Simulation summary

- Pd6GeSi2 (space group P3), neutral interstitial N (N(i)), relative to the pure elements, supercell of 27 atoms: PBE (remark: doubtful) formation enthalpy 2.27 eV
- Zn3MgO4 (space group P3m1), (11-20)-oriented surface, thickness t = 4.9 Å: PBEsol average nearest-neighbor distance ⟨d_NN⟩ 1.901 Å, film thickness t from the outermost nuclear positions 3.292 Å, shortest interatomic distance 1.856 Å
- SrGa2Al2 (space group Imm2): PBEsol a-axis length 4.369 Å, unit-cell edge length b 4.457 Å, lattice parameter c 10.93 Å
- Ge4TeS3 (space group R3m): PBE (remark: doubtful) electron band mass 0.15 m0
- Al2NbTi4C3 (space group R3m): PBEsol a-axis length 3.061 Å, lattice parameter c 48.27 Å
- In4NSb3 (space group P-4m2): PBEsol electronic density of states near the Fermi level (within about 0.4 eV) 0.218 states/eV per atom
- CdSnSb2 (space group R3m): PBEsol lowest zone-center optical phonon frequency (negative if imaginary) 28.94 1/cm
- rock salt cesium fluoride (space group Fm-3m), (110)-oriented surface, thickness t = 4.3 Å: PBEsol conduction band minimum below the vacuum level 0.82 eV
- Ga2In4P3Sb3 (space group Cm): PBEsol a-axis length 14.08 Å, unit-cell edge length b 4.280 Å, lattice parameter c 12.16 Å, ρ 5.280 g/cc, average nearest-neighbor distance ⟨d_NN⟩ 2.531 Å, interaxial angle β in the conventional cell 114.9 °
- Ga2In4Se5S (space group Cm): LDA (remark: doubtful: it includes the strain energy of another functional's geometry) formation energy per atom -0.52 eV/atom
- alpha-diplatinum silicide, (101)-oriented surface, thickness t = 16.4 Å: rev-vdW-DF2 WF 5.21 eV [lab value: Pt2Si (I4/mmm): work function 5.6 eV (approximate mid-value of reported values)]
- WNbS3Se (space group P3m1), neutral S vacancy (VS) (site 1 of 3), 24-atom host supercell: PBE+D3(BJ) (remark: doubtful) electronic density of states near the Fermi level (within about 0.4 eV) 0.428 states/eV per atom